Computed values

With hybrid DFT (HSE06), we obtain for Li5Ga11Sb6SiSe12 in P1 a calculated energy band gap of 1.8 eV.
Calculations on Lu2O2Se in I4/mmm with r2SCAN+rVV10 yield a bulk modulus of 101 GPa.
With DFT (r2SCAN), we obtain for rhombohedral Mo$_2$ReIr$_2$B$_3$ in R3m, No. 160 a V/N of 12 A^3/atom.
With DFT (r2SCAN), we obtain for InSbO4 in P21/c a mass density of 6.81 g/cc, an E$_{hull}$ (compound itself excluded from the hull) of -102 meV per atom and a cohesion energy of 4.44 eV atom⁻¹. In the lab, InSbO4 (monoclinic) shows a density of 6.89 g/cm³.
With DFT (r2SCAN), we obtain for Nd2PdO4 in I4/mmm a mass density of 7.68 g/cc and an E$_{hull}$ (compound itself excluded from the hull) of 55 meV per atom. Experiment gives it a density of 7.654 g/cm³ (X-ray density, X-ray powder diffraction).
With r2SCAN+rVV10, we obtain for a (10$\bar{1}$1) slab of rhombohedral GaO(OH) (gallium oxyhydroxide) in R3m, No. 160 a surface energy σ of 1.3 J/m2.
Calculations on hexagonal ScInSe$_2$ in P6$_3$/mmc, No. 194 with DFT (r2SCAN) yield a mass density of 5.19 g/cc, an E$_{hull}$ (compound itself excluded from the hull) of 37 meV per atom and a cohesion energy of 4.24 eV atom⁻¹.
Calculations on tetragonal InZr$_2$N$_2$ in P4/nmm, No. 129 with DFT (r2SCAN) yield a bulk modulus of 128 GPa.
Calculations on triclinic ordered LiIn$_{0.5}$Ga$_{0.5}$SiTeSe$_3$ in P1, No. 1 with hybrid DFT (HSE06) yield a calculated direct gap E$_g$^dir of 3.07 eV and a calculated band gap with SOC of 2.97 eV.
With DFT (r2SCAN), we obtain for triclinic Rb$_3$AgMg$_4$(PO$_4$)$_4$·4H$_2$O in P1, No. 1 a calculated band gap with SOC of 3.80 eV.
Calculations on La2In5Te2 in I4/mmm with r2SCAN+rVV10 yield a mass density of 6.85 g/cc, an E$_{hull}$ (compound itself excluded from the hull) of 31 meV per atom, a cohesion energy of 3.80 eV atom⁻¹ and a D(E$_F$) of 0.33 per eV per atom.
Calculations on H in an interstitial position ($\mathrm{H_{i}}$) in triclinic Zr$_{15}$N$_{16}$ in P$\bar{1}$, No. 2 with DFT (r2SCAN) yield a binding energy of a single interstitial H atom of -0.53 eV, a partial atomic volume of a single added H atom of 1.3 Å^3 and a change in total cell magnetisation on addition of one hydrogen atom of 0.00 μB.
With DFT (r2SCAN), we obtain for monoclinic K$_{12}$Cd$_6$Te$_{11}$ in Cm, No. 8 a r2SCAN-calculated ε$_{inf}$ of 4.81.
With PET-MAD, by heating in classical dynamics, we obtain for triclinic KSr$_{15}$Ir$_8$Ta$_8$O$_{48}$ in P1, No. 1 (temperature: 1600) a T$_s$ (first symmetry-changing transition of the MD-averaged structure, universal ML potential) of 150 K.
With r2SCAN+rVV10, we obtain for orthorhombic BiInTe in Pnma, No. 62 an elastic shear modulus of 15 GPa and an E of 37 GPa.
With r2SCAN+U ΔSCF, scaled to measurement, we obtain for monoclinic Y$_2$Be$_2$SiO$_7$ in C2/c, No. 15 (remark: in a strongly distorted host) an estimated lowest 4f→5d absorption energy of Ce³⁺ of 3.56 eV.